Calculated properties

At the PBE0-D4//rev-vdW-DF2 level, solid Au(CNtBu)(CF3) (CF3 has SMILES F[C-](F)F) (crystalline molecular solid, P21/c, 8 formula units per primitive unit cell, crystallographic disorder removed in the model) (remark: the same calculation in rev-vdW-DF2 missed its lab check on differences between like compounds) shows a heat of sublimation at 298 K of 98.2 kJ/mol. According to r2SCAN-D4//rev-vdW-DF2, solid Pb(C9H10NS2)2 (C9H10NS2 has SMILES CN(Cc1ccccc1)C(=S)[S-]) (2 formula units per primitive cell of the P2/c molecular crystal) (remark: the same calculation in rev-vdW-DF2 missed its lab check on differences between like compounds) has a heat of sublimation at 298 K of 191.7 kJ/mol.